Formula  Case  Functional  Remark  ⁹¹Zr quadrupole coupling constant CQ [MHz]  Spin density integrated over the atom's Voronoi cell [electrons]
monoclinic zirconium dioxide  substitutional indium impurity at the zirconium site, charge 0, spin 1/2, about C1 symmetry, nucleus: Zr with 7 O at 2.06 to 2.28 Å, 2.13 Å from the atom with the most spin  PBEsol on HSE06 geometries  a lower, rearranged state exists  -20.8  -0.007